{"compound": "Sc4Ga2CN", "space_group": "P-3m1, #164", "system": "neutral antisite Ga on the Sc sublattice (next to 3 C), 32-site supercell, all Δμ = 0 relative to the elemental phases", "method": "HSE06 hybrid DFT", "remark": "doubtful: it includes the strain energy of another functional's geometry", "energy of formation [eV]": 2.0}
{"compound": "beta-SrCN2", "space_group": "R-3m", "system": "(10-10) surface, 3.4 Å film", "method": "r2SCAN meta-GGA", "electron affinity [eV]": 2.3}
{"compound": "Sr2GeS4", "space_group": "P2_1/m, #11", "system": "substitutional Lu impurity at the Sr site (site 2 of 2), sublattice concentration 1/8", "method": "DFT-LDA", "remark": "doubtful: the moment doesn't fit the electron count, so bands are partly filled on this k-mesh", "total spin magnetic moment of the cell [Bohr magnetons]": 0.836, "maximum spin magnetic moment on a single atom [Bohr magnetons]": 0.107}
{"compound": "In5SnAs3Te", "space_group": "P1, #1", "method": "HSE06 hybrid DFT", "calculated VBM–CBM gap [eV]": 0.2}